Simulation summary

Mo5Ni4 (I4/mmm) (uniaxially strained by -1% along [110]) was studied in DFT (r2SCAN), where its density of states within about 0.2 eV of the Fermi energy equals 0.850 states/eV per atom, its energy difference ΔE with respect to the unstrained lattice equals 0.576 meV atom⁻¹ and its applied uniaxial stress (σ > 0 for tension) equals -1.469 GPa. Within DFT (PBEsol), double perovskite Ba2YSbO6 (Fm-3m) (+6.75% shear strain between [110] and [001]) is found to have a mh* (harmonic average over directions) of 1.359 m_0, an energy difference ΔE with respect to the unstrained lattice of 15.65 meV atom⁻¹ and a stress in shear of 5.013 GPa. Within DFT (PBEsol), NbAu2Co (P4/mmm) (same cell size and shape as NbIr2Co) is found to have a net magnetization of 0.00 μB/atom. Within PET-OMat-S (machine-learned potential), Fe3Ir (P4/mmm) is found to have an atomic volume of 12.8 Å^3/atom. ordered In0.25Ga0.25Al0.5N (P3m1) was studied in HSE03, where its calculated band gap Eg equals 2.11 eV. Within DFT (r2SCAN), FeB (iron monoboride) (P-6m2) (uniaxially strained by -0.75% along [1-100]) is found to have a lattice constant a of 2.619 Å, a c of 2.678 Å, a mass density of 6.927 g/cm³, a mean distance to the closest neighbouring atom of 2.020 Å, a min. B–1NN distance of 2.020 Å and a longest B bond length in the first coordination shell of 2.023 Å. Experiment gives unstrained FeB (orthorhombic, Pnma) a density of 6.73 g/cm³ (theoretical density). Within GW (G0W0 from r²SCAN), LiCuBi2Se4 (P2/m) is found to have a calculated direct gap Eg,dir of 1.039 eV. CSe2 (carbon diselenide) (Cmce) was studied in DFT (LDA) (remark: doubtful: it relaxed to a cell whose proportions differ from the given one's by over 8%), where its formation energy from the elements equals 0.86 eV/atom.